DFT results

| compound | symmetry | system | functional | calculated bandgap [eV] |
|---|---|---|---|---|
| K2MgGeSe4 | I-42m | (001) surface, 10.0 Å film | WC | 0.5 |